Simulation summary

transition-state theory on r2SCAN+rVV10 (no better than guessing on published processes) run on wurtzite CoO(0001) with 5.7 bridging OH per nm² (a model of cobalt's native oxide) versus methylated amorphous SiO2 (a model of SiOCH), with 2.8 Si-CH3 and 1.4 OH per nm², initial uptake of bis(ethylcyclopentadienyl)ruthenium after the inhibitor acetic acid (100 Pa; a full layer wherever it stays), at 10 Pa precursor (remark: this method missed its lab check on sticking probabilities; first steps on ideal surfaces, not a film's selectivity; one patch of a glass that a learned potential made; the limits are for a further step that takes 1 s or no time; the slab may have a lower form; this approach missed its lab check on selectivity; uptake on oxidised Co is rough) finished: lower limit of log10(uptake rate on oxidized Co / uptake rate on SiOCH) at 150 °C = -10.7, lower limit of log10(uptake rate on oxidized Co / uptake rate on SiOCH) at 250 °C = -12.2, lower limit of log10(uptake rate on oxidized Co / uptake rate on SiOCH) at 350 °C = -13.1, log10(rox-Co/r_SiOCH) upper bound (150 °C) = 1.7, log10(rox-Co/r_SiOCH) upper bound (250 °C) = 0.3, log10(rox-Co/r_SiOCH) upper bound (350 °C) = -0.6